Computed values

## Al(CH<sub>3</sub>)I<sub>2</sub> adsorbed on the Al/Sc-terminated Al<sub>3</sub>Sc(111) surface
rev-vdW-DF2 results
longest Al-I bond length within the adsorbate: 2.86 Å